clean β-Ga₂O₃(010) surface, Cl atom (in Cl4Ta; bonded to Ta) of reacted TaCl5 (split into Cl4Ta (on Ga and O) and Cl (on Ga)), adsorption density 0.73 nm⁻² / HSE06 ΔSCF on r2SCAN+rVV10 geometries (remark: its lab check passed, but had no case like this; the surface is metastable, as it has a lower form; other products may be lower) / binding energy E_b of the chlorine 2p3/2 level with respect to the vacuum level of the surface without adsorbates (calibrated to one measured line): 204.48 eV
bare amorphous HfO2, Cl atom (bonded to Hf of the surface) of reacted HfCl4 (split into Cl3Hf (on Hf and O) and Cl (on Hf)), coverage 0.84 per nm² / HSE06 ΔSCF on r2SCAN+rVV10 geometries (remark: its lab check passed, but had no case like this; one small patch, and a learned potential made the glass; other products may be lower) / binding energy E_b of the chlorine 2p3/2 level with respect to the vacuum level of the surface without adsorbates (calibrated to one measured line): 203.11 eV
hydroxylated hexagonal La2O3(0001), with 10.0 OH per nm², Cl atom (bonded to 3 La of the surface; accepting an H bond from O) of reacted SiHCl3 (split into Cl2HSi (on O) and Cl (on La)), coverage 0.83 per nm² / PBEsol ΔSCF on r2SCAN+rVV10 geometries (remark: its lab check passed, but had no case like this; one of several forms of this termination; the surface is metastable, as it has a lower form; other products may be lower; a little less sure, as it converged slowly) / binding energy E_b of the chlorine 2p3/2 level with respect to the vacuum level of the surface without adsorbates (calibrated to one measured line): 201.72 eV
bare Cu(111) surface, Cl atom (in BCl2; bonded to B) of the adsorbed product of the step BCl3 → BCl2* + Cl*, adsorption density 1.14 nm⁻² / r2SCAN ΔSCF on r2SCAN+rVV10 geometries (remark: its lab check passed, but had no case like this; the product may have lower forms) / Cl 2p3/2 core-level binding energy (CLBE, Fermi-level reference, aligned to one measured peak): 199.00 eV